Relaxed structures from a DFT study of Ga at the Σ5 (310)[001] symmetric tilt grain boundary in fcc Al

They can include metastable forms and reference structures, such as a clean host or a free molecule. Learned potentials proposed many of the starting structures, and made any amorphous part.

A periodic cell (Al175Ga), relaxed in r2SCAN with the first 24 atoms held:
176
Lattice="7.9893 6.3161 0 -7.9893 6.3161 0 0 0 28.652" pbc="T T T"
Al -0.998 0.87 0
Al -2.996 2.927 0
Al 0.999 2.927 0
Al -4.993 7.186 0
Al -0.999 7.186 0
Al 2.996 7.186 0
Al -2.996 9.243 0
Al 0.999 9.243 0
Al -2.996 5.407 1.286
Al 0.999 5.407 1.286
Al 4.993 5.407 1.286
Al 0.999 11.723 1.286
Al -0.998 3.461 1.794
Al 2.996 3.46 1.794
Al -0.999 9.777 1.794
Al 2.996 9.777 1.794
Al -0.998 3.461 26.858
Al 2.996 3.46 26.858
Al -0.999 9.777 26.858
Al 2.996 9.777 26.858
Al -2.996 5.407 27.366
Al 0.999 5.407 27.366
Al 4.993 5.407 27.366
Al 0.999 11.723 27.366
Al 0.999 1.57 2.377
Al -2.995 7.886 2.377
Al 1.001 7.886 2.377
Al 4.995 7.887 2.378
Al -4.993 6.022 3.039
Al -0.998 6.023 3.039
Al 2.997 6.022 3.04
Al 6.991 6.022 3.039
Al -2.991 4.092 3.723
Al 1.002 4.093 3.722
Al 4.997 4.093 3.721
Al 1.004 10.409 3.721
Al -0.995 2.209 4.298
Al -4.99 8.525 4.296
Al -0.994 8.524 4.296
Al 3 8.525 4.297
Al -6.985 6.635 4.944
Al -2.99 6.635 4.946
Al 1.005 6.635 4.945
Al 4.999 6.635 4.946
Al -4.985 4.739 5.576
Al -0.992 4.74 5.577
Al 3.005 4.74 5.575
Al -0.991 11.055 5.574
Al -2.988 2.839 6.214
Al 1.006 2.839 6.212
Al -2.989 9.155 6.212
Al 1.006 9.154 6.211
Al -0.987 0.939 6.837
Al -4.982 7.256 6.835
Al -0.987 7.256 6.835
Al 3.007 7.254 6.838
Al -2.986 5.362 7.483
Al 1.009 5.36 7.479
Al 5.003 5.361 7.483
Al 1.008 11.677 7.478
Al -0.984 3.46 8.104
Al 3.009 3.463 8.104
Al -0.984 9.78 8.104
Al 3.008 9.776 8.104
Al 1.012 1.561 8.739
Al -2.982 7.882 8.736
Al 1.012 7.878 8.74
Al 5.007 7.874 8.743
Al -4.985 5.981 9.361
Al -0.976 5.984 9.361
Al 3.008 5.982 9.375
Al 7.009 5.982 9.374
Al -2.979 4.082 10.015
Al 1.015 4.093 10.021
Al 5.011 4.095 10.022
Al 1.017 10.408 10.02
Al -0.978 2.205 10.594
Al -4.982 8.534 10.597
Al -0.977 8.534 10.595
Al 3.009 8.52 10.593
Al -6.956 6.597 11.282
Ga -2.977 6.582 11.273
Al 1.004 6.598 11.284
Al 5.014 6.597 11.285
Al -4.982 4.721 11.936
Al -0.969 4.722 11.938
Al 3.006 4.739 11.944
Al -0.969 11.055 11.943
Al -2.975 2.838 12.521
Al 1.027 2.833 12.53
Al 1.013 9.15 12.528
Al -2.975 9.183 12.522
Al -0.969 0.898 13.038
Al -4.941 7.197 13.041
Al -1.012 7.198 13.041
Al 3.009 7.215 13.038
Al -0.98 3.391 14.321
Al 3.021 3.38 14.321
Al 5.015 5.437 14.341
Al -0.977 9.697 14.321
Al 3.023 9.707 14.32
Al 1.023 5.441 14.384
Al 1.019 11.76 14.387
Al -2.975 5.431 14.547
Al -0.985 0.92 15.616
Al -4.985 7.24 15.621
Al -0.963 7.24 15.62
Al 3.024 7.236 15.616
Al -2.978 2.855 16.137
Al 1.013 2.861 16.128
Al -2.978 9.174 16.13
Al 1.02 9.176 16.127
Al -4.98 4.749 16.713
Al -0.976 4.749 16.714
Al 3.013 4.749 16.702
Al -0.981 11.065 16.702
Al -6.978 6.612 17.372
Al -2.977 6.615 17.372
Al 1.021 6.613 17.371
Al 5.011 6.607 17.372
Al -0.984 2.227 18.055
Al -4.979 8.543 18.055
Al -0.983 8.543 18.054
Al 3.011 8.544 18.055
Al -2.98 4.11 18.636
Al 1.017 4.109 18.633
Al 5.009 4.109 18.63
Al 1.012 10.425 18.631
Al -4.979 5.996 19.275
Al -0.985 5.995 19.276
Al 3.01 5.994 19.277
Al 7.004 5.994 19.276
Al 1.014 1.572 19.909
Al -2.981 7.89 19.91
Al 1.013 7.889 19.909
Al 5.008 7.889 19.908
Al -0.986 3.475 20.547
Al 3.009 3.475 20.547
Al -0.987 9.791 20.547
Al 3.007 9.791 20.547
Al -2.984 5.373 21.17
Al 1.011 5.373 21.17
Al 5.006 5.372 21.17
Al 1.01 11.689 21.17
Al -0.991 0.949 21.815
Al -4.986 7.265 21.816
Al -0.991 7.265 21.815
Al 3.004 7.265 21.815
Al -2.989 2.847 22.439
Al 1.006 2.846 22.439
Al -2.989 9.163 22.439
Al 1.006 9.163 22.438
Al -4.988 4.748 23.076
Al -0.993 4.747 23.076
Al 3.001 4.747 23.076
Al -0.994 11.064 23.076
Al -6.985 6.642 23.707
Al -2.99 6.641 23.707
Al 1.005 6.641 23.707
Al 4.999 6.641 23.707
Al -0.995 2.211 24.355
Al -4.99 8.527 24.355
Al -0.995 8.527 24.355
Al 3 8.527 24.355
Al -2.992 4.094 24.931
Al 1.004 4.094 24.931
Al 4.998 4.094 24.931
Al 1.003 10.411 24.931
Al -4.991 6.025 25.614
Al -0.996 6.025 25.614
Al 2.998 6.025 25.613
Al 6.993 6.025 25.613
Al 1 1.571 26.275
Al -2.994 7.887 26.275
Al 1 7.887 26.275
Al 4.995 7.887 26.275

A periodic cell (Al175Ga), relaxed in r2SCAN with the first 24 atoms held:
176
Lattice="7.9893 6.3161 0 -7.9893 6.3161 0 0 0 28.652" pbc="T T T"
Al -0.998 0.87 0
Al -2.996 2.927 0
Al 0.999 2.927 0
Al -4.993 7.186 0
Al -0.999 7.186 0
Al 2.996 7.186 0
Al -2.996 9.243 0
Al 0.999 9.243 0
Al -2.996 5.407 1.286
Al 0.999 5.407 1.286
Al 4.993 5.407 1.286
Al 0.999 11.723 1.286
Al -0.998 3.461 1.794
Al 2.996 3.46 1.794
Al -0.999 9.777 1.794
Al 2.996 9.777 1.794
Al -0.998 3.461 26.858
Al 2.996 3.46 26.858
Al -0.999 9.777 26.858
Al 2.996 9.777 26.858
Al -2.996 5.407 27.366
Al 0.999 5.407 27.366
Al 4.993 5.407 27.366
Al 0.999 11.723 27.366
Al 1 1.571 2.378
Al -2.993 7.886 2.377
Al 0.999 7.886 2.378
Al 4.995 7.886 2.378
Al -4.991 6.023 3.04
Al -0.998 6.022 3.041
Al 2.996 6.022 3.04
Al 6.992 6.024 3.039
Al -2.991 4.093 3.721
Al 1.002 4.093 3.723
Al 4.997 4.094 3.721
Al 1.004 10.409 3.721
Al -0.995 2.209 4.298
Al -4.989 8.525 4.298
Al -0.995 8.526 4.299
Al 3 8.525 4.297
Al -6.984 6.635 4.945
Al -2.989 6.635 4.948
Al 1.004 6.636 4.947
Al 4.999 6.636 4.945
Al -4.985 4.739 5.576
Al -0.99 4.741 5.579
Al 3.004 4.74 5.575
Al -0.991 11.059 5.573
Al -2.989 2.838 6.214
Al 1.007 2.839 6.213
Al -2.988 9.156 6.213
Al 1.008 9.156 6.213
Al -0.988 0.939 6.839
Al -4.981 7.255 6.835
Al -0.987 7.257 6.841
Al 3.008 7.256 6.837
Al -2.987 5.361 7.482
Al 1.009 5.362 7.483
Al 5.003 5.362 7.481
Al 1.009 11.678 7.481
Al -0.986 3.459 8.106
Al 3.011 3.463 8.105
Al -0.984 9.786 8.094
Al 3.008 9.779 8.105
Al 1.014 1.562 8.744
Al -2.991 7.873 8.734
Al 1.021 7.876 8.738
Al 5.003 7.878 8.744
Al -4.978 5.984 9.374
Al -0.983 5.972 9.369
Al 3.012 5.986 9.374
Al 7.007 5.984 9.374
Al -2.983 4.095 10.023
Al 1.019 4.096 10.022
Al 5.004 4.103 10.023
Al 1.021 10.417 10.023
Al -0.982 2.214 10.598
Al -4.971 8.528 10.597
Ga -0.984 8.528 10.571
Al 3.008 8.529 10.599
Al -6.969 6.602 11.283
Al -2.983 6.59 11.287
Al 1.028 6.591 11.288
Al 5.014 6.602 11.284
Al -4.977 4.738 11.946
Al -0.98 4.747 11.944
Al 3.02 4.738 11.948
Al -0.978 11.063 11.954
Al -2.976 2.851 12.524
Al 1.022 2.851 12.524
Al -2.977 9.162 12.535
Al 1.023 9.162 12.534
Al -0.978 0.909 13.043
Al -4.973 7.218 13.041
Al -0.978 7.224 13.033
Al 3.02 7.216 13.043
Al -0.974 3.393 14.323
Al 3.019 3.39 14.327
Al -0.975 9.703 14.32
Al 3.019 9.706 14.328
Al -2.974 5.443 14.366
Al 1.022 5.444 14.369
Al 5.015 5.45 14.372
Al 1.021 11.766 14.369
Al -0.977 0.921 15.619
Al -4.97 7.234 15.618
Al -0.977 7.229 15.617
Al 3.016 7.234 15.618
Al -2.978 2.858 16.13
Al 1.016 2.858 16.129
Al -2.978 9.172 16.129
Al 1.015 9.173 16.129
Al -4.977 4.748 16.708
Al -0.981 4.746 16.71
Al 3.014 4.749 16.707
Al -0.981 11.066 16.703
Al -6.974 6.609 17.37
Al -2.978 6.609 17.371
Al 1.016 6.609 17.37
Al 5.012 6.61 17.369
Al -0.985 2.226 18.055
Al -4.979 8.542 18.053
Al -0.984 8.541 18.053
Al 3.009 8.541 18.054
Al -2.981 4.108 18.631
Al 1.014 4.108 18.631
Al 5.01 4.108 18.629
Al 1.013 10.425 18.629
Al -4.98 5.994 19.276
Al -0.986 5.994 19.277
Al 3.009 5.995 19.275
Al 7.004 5.994 19.274
Al 1.013 1.572 19.908
Al -2.982 7.889 19.907
Al 1.013 7.889 19.907
Al 5.007 7.888 19.908
Al -0.987 3.474 20.547
Al 3.008 3.474 20.545
Al -0.987 9.79 20.544
Al 3.008 9.79 20.546
Al -2.984 5.372 21.169
Al 1.01 5.372 21.169
Al 5.005 5.372 21.169
Al 1.01 11.687 21.168
Al -0.992 0.948 21.814
Al -4.986 7.265 21.814
Al -0.991 7.265 21.814
Al 3.003 7.264 21.814
Al -2.989 2.846 22.438
Al 1.006 2.846 22.438
Al -2.989 9.162 22.438
Al 1.005 9.162 22.438
Al -4.989 4.747 23.075
Al -0.994 4.746 23.076
Al 3.001 4.747 23.075
Al -0.994 11.063 23.075
Al -6.985 6.641 23.706
Al -2.99 6.641 23.706
Al 1.004 6.641 23.706
Al 4.999 6.641 23.706
Al -0.995 2.211 24.354
Al -4.99 8.527 24.354
Al -0.995 8.527 24.354
Al 2.999 8.527 24.355
Al -2.992 4.094 24.93
Al 1.003 4.094 24.931
Al 4.997 4.094 24.93
Al 1.002 10.411 24.93
Al -4.991 6.025 25.613
Al -0.997 6.025 25.613
Al 2.999 6.025 25.613
Al 6.993 6.025 25.613
Al 0.999 1.571 26.274
Al -2.995 7.887 26.275
Al 1 7.887 26.275
Al 4.995 7.887 26.274

A slab (Al176Ga), relaxed in r2SCAN with the first 24 atoms held:
177
Lattice="7.9893 6.3161 0 -7.9893 6.3161 0 0 0 40.44" pbc="T T F"
Al -0.998 3.526 19.047
Al 2.997 3.526 19.047
Al -0.998 9.842 19.047
Al 2.997 9.842 19.047
Al -2.995 5.48 19.573
Al 0.999 5.48 19.573
Al 4.994 5.48 19.573
Al 0.999 11.796 19.573
Al -2.995 2.933 20.843
Al 0.999 2.933 20.843
Al -2.995 9.249 20.843
Al 0.999 9.249 20.843
Al -0.998 0.877 21.005
Al -4.992 7.193 21.005
Al -0.998 7.193 21.005
Al 2.997 7.193 21.005
Al -2.995 5.362 22.151
Al 0.999 5.362 22.151
Al 4.994 5.362 22.151
Al 0.999 11.678 22.151
Al -0.998 3.425 22.66
Al 2.997 3.425 22.66
Al -0.998 9.741 22.66
Al 2.997 9.741 22.66
Al -0.994 3.567 6.56
Al 3.001 3.569 6.56
Al -0.993 9.883 6.562
Al 3.002 9.881 6.561
Al -2.989 5.396 7.04
Al 1.006 5.396 7.038
Al 5.001 5.397 7.042
Al 1.007 11.712 7.041
Al -0.992 1.018 7.596
Al -4.987 7.334 7.593
Al -0.992 7.333 7.596
Al 3.002 7.332 7.596
Al -2.989 2.886 8.354
Al 1.005 2.886 8.353
Al -2.99 9.202 8.354
Al 1.005 9.202 8.355
Al -4.989 4.797 9.002
Al -0.995 4.797 9.001
Al 2.999 4.798 9.001
Al -0.995 11.114 9.002
Al -6.985 6.682 9.562
Al -2.991 6.681 9.562
Al 1.004 6.681 9.563
Al 4.999 6.681 9.563
Al -0.993 2.228 10.22
Al -4.988 8.545 10.22
Al -0.994 8.544 10.221
Al 3.001 8.544 10.221
Al -2.991 4.117 10.869
Al 1.003 4.117 10.869
Al 4.998 4.118 10.869
Al 1.002 10.433 10.87
Al -4.986 6.024 11.488
Al -0.992 6.024 11.488
Al 3.002 6.024 11.488
Al 6.999 6.024 11.487
Al 1.003 1.597 12.109
Al -2.992 7.913 12.11
Al 1.003 7.912 12.11
Al 4.999 7.912 12.11
Al -0.994 3.502 12.751
Al 3.001 3.502 12.751
Al -0.994 9.819 12.752
Al 3.001 9.818 12.751
Al -2.993 5.417 13.376
Al 1.002 5.416 13.378
Al 4.998 5.417 13.376
Al 1.001 11.733 13.377
Al -0.998 0.995 14.018
Al -4.993 7.313 14.018
Al -0.998 7.311 14.019
Al 2.997 7.312 14.019
Al -2.995 2.892 14.642
Al 1.001 2.892 14.642
Al -2.994 9.209 14.641
Al 1.001 9.209 14.644
Al -4.99 4.796 15.268
Al -0.994 4.797 15.268
Al 3 4.797 15.268
Al -0.994 11.113 15.268
Al -6.986 6.692 15.902
Al -2.992 6.692 15.902
Al 1.004 6.693 15.903
Al 4.999 6.692 15.902
Al -0.996 2.264 16.552
Al -4.991 8.58 16.552
Al -0.996 8.58 16.552
Al 2.998 8.579 16.552
Al -2.993 4.157 17.124
Al 1.002 4.156 17.125
Al 4.998 4.156 17.124
Al 1.002 10.473 17.126
Al -4.991 6.081 17.803
Al -0.996 6.08 17.802
Al 2.998 6.082 17.802
Al 6.993 6.081 17.804
Al 0.998 1.625 18.452
Al -2.995 7.942 18.453
Al 0.999 7.942 18.454
Al 4.993 7.942 18.451
Al 1 1.539 23.236
Al -2.993 7.853 23.234
Al 1.002 7.854 23.231
Al 4.994 7.854 23.234
Al -4.992 5.986 23.893
Al -0.994 5.987 23.893
Al 2.996 5.985 23.893
Al 6.994 5.987 23.892
Al -2.993 4.052 24.576
Al 0.999 4.05 24.576
Al 4.994 4.052 24.576
Al 1.001 10.371 24.571
Al -0.998 2.166 25.16
Al -4.99 8.482 25.16
Al -0.997 8.483 25.158
Al 2.996 8.484 25.158
Al -6.991 6.594 25.799
Al -2.995 6.596 25.79
Al 0.999 6.593 25.798
Al 4.993 6.593 25.789
Al -4.996 4.694 26.429
Al -0.999 4.693 26.428
Al 2.994 4.693 26.427
Al -1 11.012 26.427
Al -2.995 2.79 27.072
Al 0.999 2.79 27.062
Al -2.998 9.105 27.067
Al 0.998 9.11 27.056
Al -0.998 0.881 27.693
Al -4.991 7.198 27.692
Al -1.005 7.198 27.686
Al 3.008 7.197 27.686
Al -3 5.296 28.329
Al 1.001 5.292 28.328
Al 5.001 5.296 28.329
Al 1.001 11.615 28.336
Al -0.989 3.399 28.952
Al 2.997 3.398 28.954
Al -0.991 9.718 28.959
Al 2.995 9.718 28.958
Al 1.001 1.494 29.587
Al -2.992 7.809 29.596
Al 1 7.824 29.55
Al 4.992 7.807 29.599
Al -4.985 5.925 30.235
Al -1.006 5.917 30.208
Al 3.004 5.916 30.21
Al 6.985 5.926 30.233
Al -3.013 4.049 30.868
Al 1 4.041 30.88
Al 5.014 4.05 30.866
Al 1.001 10.383 30.881
Al -0.996 2.179 31.466
Al -4.993 8.496 31.463
Al -0.986 8.483 31.457
Al 2.986 8.482 31.457
Al 1.001 6.583 32.018
Al -6.987 6.585 32.104
Al -2.965 6.579 32.141
Al 4.969 6.578 32.145
Al -1.057 4.686 32.788
Al 3.056 4.685 32.79
Al -4.982 4.725 32.853
Al -1.002 11.04 32.852
Al -3.03 2.759 33.42
Al -2.958 9.075 33.417
Al 1 9.143 33.377
Al 1.003 2.829 33.487
Al -0.99 0.962 33.902
Al 2.918 7.234 33.948
Al -4.998 7.278 33.899
Al -0.918 7.235 33.954
Ga 1 5.372 34.527

A slab (Al175Ga), relaxed in r2SCAN with the first 24 atoms held:
176
Lattice="7.9893 6.3161 0 -7.9893 6.3161 0 0 0 40.44" pbc="T T F"
Al -0.998 3.526 19.047
Al 2.997 3.526 19.047
Al -0.998 9.842 19.047
Al 2.997 9.842 19.047
Al -2.995 5.48 19.573
Al 0.999 5.48 19.573
Al 4.994 5.48 19.573
Al 0.999 11.796 19.573
Al -2.995 2.933 20.843
Al 0.999 2.933 20.843
Al -2.995 9.249 20.843
Al 0.999 9.249 20.843
Al -0.998 0.877 21.005
Al -4.992 7.193 21.005
Al -0.998 7.193 21.005
Al 2.997 7.193 21.005
Al -2.995 5.362 22.151
Al 0.999 5.362 22.151
Al 4.994 5.362 22.151
Al 0.999 11.678 22.151
Al -0.998 3.425 22.66
Al 2.997 3.425 22.66
Al -0.998 9.741 22.66
Al 2.997 9.741 22.66
Al -0.991 3.566 6.561
Al 3.003 3.566 6.56
Al -0.991 9.882 6.561
Al 3.003 9.882 6.56
Al -2.987 5.396 7.04
Al 1.007 5.396 7.04
Al 5.002 5.396 7.04
Al 1.008 11.712 7.039
Al -0.99 1.016 7.596
Al -4.985 7.333 7.595
Al -0.99 7.332 7.595
Al 3.004 7.332 7.595
Al -2.988 2.885 8.354
Al 1.007 2.885 8.354
Al -2.988 9.201 8.354
Al 1.007 9.201 8.354
Al -4.988 4.797 9.001
Al -0.993 4.797 9.001
Al 3.001 4.797 9.001
Al -0.993 11.113 9.001
Al -6.983 6.681 9.562
Al -2.989 6.681 9.562
Al 1.006 6.681 9.562
Al 5 6.681 9.562
Al -0.992 2.227 10.221
Al -4.987 8.543 10.221
Al -0.992 8.543 10.221
Al 3.002 8.543 10.221
Al -2.99 4.117 10.869
Al 1.004 4.117 10.869
Al 4.999 4.117 10.869
Al 1.005 10.433 10.869
Al -4.985 6.024 11.488
Al -0.99 6.024 11.488
Al 3.004 6.024 11.488
Al 6.999 6.024 11.488
Al 1.005 1.595 12.11
Al -2.99 7.912 12.11
Al 1.004 7.911 12.11
Al 4.999 7.912 12.11
Al -0.993 3.501 12.752
Al 3.002 3.502 12.751
Al -0.993 9.818 12.751
Al 3.002 9.818 12.751
Al -2.992 5.416 13.377
Al 1.003 5.417 13.377
Al 4.997 5.417 13.377
Al 1.003 11.732 13.377
Al -0.997 0.995 14.018
Al -4.992 7.311 14.018
Al -0.997 7.311 14.018
Al 2.997 7.311 14.018
Al -2.993 2.892 14.642
Al 1.001 2.892 14.642
Al -2.993 9.208 14.642
Al 1.001 9.208 14.642
Al -4.988 4.796 15.268
Al -0.994 4.796 15.268
Al 3.001 4.796 15.268
Al -0.994 11.112 15.268
Al -6.985 6.692 15.902
Al -2.991 6.692 15.902
Al 1.004 6.692 15.902
Al 4.999 6.692 15.902
Al -0.995 2.263 16.552
Al -4.99 8.579 16.552
Al -0.995 8.579 16.552
Al 2.999 8.579 16.552
Al -2.992 4.156 17.125
Al 1.003 4.156 17.125
Al 4.998 4.156 17.125
Al 1.003 10.472 17.124
Al -4.991 6.08 17.802
Al -0.996 6.081 17.802
Al 2.998 6.08 17.802
Al 6.993 6.08 17.802
Al 0.999 1.625 18.452
Al -2.996 7.941 18.453
Al 0.999 7.942 18.452
Al 4.993 7.941 18.452
Al 1.001 1.539 23.233
Al -2.994 7.855 23.234
Al 1.001 7.855 23.233
Al 4.995 7.855 23.233
Al -4.991 5.987 23.892
Al -0.996 5.988 23.89
Al 2.998 5.987 23.891
Al 6.993 5.987 23.891
Al -2.994 4.052 24.573
Al 1 4.052 24.573
Al 4.995 4.052 24.574
Al 1 10.368 24.574
Al -0.998 2.169 25.159
Al -4.993 8.485 25.16
Al -0.997 8.485 25.159
Al 2.997 8.485 25.159
Al -6.992 6.596 25.793
Al -2.997 6.596 25.791
Al 0.997 6.596 25.791
Al 4.992 6.595 25.793
Al -4.996 4.695 26.426
Al -1.002 4.695 26.425
Al 2.993 4.695 26.426
Al -1.002 11.01 26.427
Al -2.997 2.792 27.063
Al 0.998 2.792 27.064
Al -2.997 9.108 27.065
Al 0.998 9.108 27.065
Al -0.998 0.881 27.69
Al -4.992 7.198 27.689
Al -0.997 7.197 27.689
Al 2.997 7.198 27.688
Al -2.995 5.296 28.33
Al 1 5.296 28.33
Al 4.994 5.296 28.332
Al 1 11.612 28.333
Al -0.994 3.403 28.952
Al 3.002 3.403 28.954
Al -0.994 9.72 28.955
Al 2.999 9.72 28.954
Al 1 1.498 29.577
Al -2.994 7.812 29.578
Al 0.999 7.812 29.578
Al 4.994 7.814 29.576
Al -4.994 5.926 30.222
Al -0.998 5.927 30.221
Al 2.997 5.926 30.222
Al 6.991 5.925 30.225
Al -2.994 4.063 30.88
Al 0.997 4.063 30.879
Al 4.995 4.061 30.885
Al 0.998 10.377 30.885
Al -0.999 2.177 31.442
Al -4.995 8.497 31.443
Al -0.999 8.49 31.446
Al 2.997 8.497 31.443
Al -6.987 6.584 32.092
Al -2.994 6.581 32.091
Al 1.002 6.581 32.091
Al 4.995 6.584 32.091
Al -4.996 4.714 32.85
Al -0.999 4.711 32.843
Al 2.998 4.714 32.849
Al -0.998 11.029 32.856
Al -2.993 2.781 33.404
Al 0.997 2.781 33.404
Al -2.984 9.083 33.403
Al 0.987 9.083 33.404
Al -0.998 0.95 33.886
Ga -0.999 7.242 33.898
Al -4.994 7.271 33.888
Al 2.998 7.271 33.887

A slab (Al175Ga), relaxed in r2SCAN with the first 24 atoms held:
176
Lattice="7.9893 6.3161 0 -7.9893 6.3161 0 0 0 40.44" pbc="T T F"
Al -0.998 3.526 19.047
Al 2.997 3.526 19.047
Al -0.998 9.842 19.047
Al 2.997 9.842 19.047
Al -2.995 5.48 19.573
Al 0.999 5.48 19.573
Al 4.994 5.48 19.573
Al 0.999 11.796 19.573
Al -2.995 2.933 20.843
Al 0.999 2.933 20.843
Al -2.995 9.249 20.843
Al 0.999 9.249 20.843
Al -0.998 0.877 21.005
Al -4.992 7.193 21.005
Al -0.998 7.193 21.005
Al 2.997 7.193 21.005
Al -2.995 5.362 22.151
Al 0.999 5.362 22.151
Al 4.994 5.362 22.151
Al 0.999 11.678 22.151
Al -0.998 3.425 22.66
Al 2.997 3.425 22.66
Al -0.998 9.741 22.66
Al 2.997 9.741 22.66
Al -0.993 3.554 6.562
Al 3.005 3.578 6.565
Al -0.994 9.897 6.565
Al 3.007 9.872 6.561
Al -2.986 5.392 7.039
Al 1.002 5.395 7.038
Ga 5.002 5.411 6.968
Al 1.012 11.711 7.038
Al -0.991 1.007 7.601
Al -4.983 7.335 7.591
Al -0.991 7.336 7.59
Al 3.004 7.324 7.601
Al -2.987 2.88 8.357
Al 1.008 2.883 8.356
Al -2.987 9.208 8.353
Al 1.007 9.2 8.354
Al -4.987 4.795 9
Al -0.994 4.795 9
Al 2.999 4.798 9.005
Al -0.991 11.115 9.005
Al -6.98 6.68 9.566
Al -2.988 6.68 9.558
Al 1.003 6.68 9.565
Al 5.001 6.678 9.561
Al -0.99 2.225 10.223
Al -4.985 8.543 10.219
Al -0.993 8.543 10.218
Al 3.002 8.542 10.222
Al -2.99 4.115 10.869
Al 1.004 4.115 10.871
Al 4.999 4.118 10.868
Al 1.006 10.431 10.871
Al -4.984 6.024 11.488
Al -0.99 6.024 11.487
Al 3.004 6.024 11.49
Al 7.001 6.024 11.489
Al 1.006 1.595 12.112
Al -2.99 7.912 12.107
Al 1.004 7.911 12.111
Al 5 7.911 12.109
Al -0.992 9.817 12.75
Al -0.992 3.501 12.751
Al 3.002 3.502 12.75
Al 3.003 9.817 12.752
Al -2.992 5.415 13.377
Al 1.003 5.415 13.378
Al 4.998 5.417 13.377
Al 1.004 11.731 13.378
Al -0.996 0.995 14.018
Al -4.991 7.31 14.018
Al -0.998 7.31 14.018
Al 2.997 7.311 14.019
Al -2.993 2.892 14.642
Al 1.002 2.892 14.643
Al -2.994 9.208 14.64
Al 1.001 9.208 14.643
Al -4.988 4.796 15.269
Al -0.993 4.796 15.269
Al 3.001 4.797 15.268
Al -0.993 11.113 15.267
Al -6.985 6.692 15.903
Al -2.991 6.692 15.902
Al 1.004 6.692 15.903
Al 4.998 6.692 15.902
Al -0.995 2.263 16.552
Al -4.99 8.579 16.552
Al -0.996 8.579 16.552
Al 3 8.579 16.552
Al -2.992 4.156 17.125
Al 1.003 4.156 17.125
Al 4.998 4.156 17.124
Al 1.003 10.473 17.125
Al -4.991 6.08 17.803
Al -0.996 6.08 17.802
Al 2.998 6.081 17.803
Al 6.993 6.081 17.802
Al 0.999 1.626 18.453
Al -2.996 7.942 18.453
Al 0.999 7.942 18.453
Al 4.994 7.942 18.453
Al 1.001 1.539 23.233
Al -2.994 7.855 23.233
Al 1.001 7.855 23.233
Al 4.996 7.855 23.233
Al -4.991 5.987 23.891
Al -0.996 5.988 23.891
Al 2.998 5.987 23.891
Al 6.993 5.987 23.891
Al -2.994 4.053 24.574
Al 1 4.053 24.573
Al 4.995 4.053 24.573
Al 1 10.369 24.574
Al -0.997 2.169 25.159
Al -4.992 8.486 25.159
Al -0.997 8.485 25.159
Al 2.997 8.486 25.159
Al -6.991 6.596 25.792
Al -2.997 6.596 25.792
Al 0.998 6.596 25.792
Al 4.992 6.596 25.792
Al -4.996 4.695 26.426
Al -1.001 4.695 26.426
Al 2.994 4.695 26.426
Al -1.001 11.011 26.426
Al -2.996 2.793 27.064
Al 0.998 2.792 27.064
Al -2.996 9.108 27.064
Al 0.998 9.108 27.064
Al -0.996 0.882 27.689
Al -4.991 7.198 27.689
Al -0.997 7.198 27.689
Al 2.998 7.198 27.689
Al -2.994 5.297 28.331
Al 1.001 5.297 28.331
Al 4.996 5.297 28.331
Al 1.001 11.613 28.331
Al -0.994 3.404 28.954
Al 3.001 3.404 28.954
Al -0.994 9.72 28.954
Al 3.001 9.72 28.953
Al 1.001 1.497 29.577
Al -2.994 7.814 29.577
Al 1.001 7.813 29.577
Al 4.995 7.814 29.577
Al -4.992 5.926 30.222
Al -0.998 5.926 30.222
Al 2.997 5.926 30.222
Al 6.992 5.926 30.222
Al -2.995 4.061 30.881
Al 1 4.061 30.881
Al 4.995 4.061 30.881
Al 1 10.377 30.881
Al -0.998 2.177 31.444
Al -4.992 8.493 31.444
Al -0.997 8.493 31.444
Al 2.997 8.493 31.444
Al -6.986 6.581 32.089
Al -2.992 6.581 32.09
Al 1.003 6.581 32.089
Al 4.997 6.581 32.089
Al -4.992 4.711 32.847
Al -0.997 4.711 32.848
Al 2.997 4.711 32.847
Al -0.997 11.027 32.847
Al -2.994 2.773 33.403
Al 1.001 2.773 33.403
Al -2.994 9.089 33.404
Al 1.001 9.09 33.404
Al -0.996 0.945 33.886
Al -4.991 7.261 33.887
Al -0.996 7.261 33.887
Al 2.998 7.261 33.886
